{"compound": "AlNi4Ca2Si3", "space_group": "#21", "system": "Ge_Si center (4-fold site), 1 in 9", "method": "r2SCAN", "density of states within about 0.4 eV of the Fermi energy [states/eV per atom]": 0.600}
{"compound": "MnSbTe", "space_group": "#14", "method": "PBEsol", "shortest interatomic contact [angstrom]": 2.556}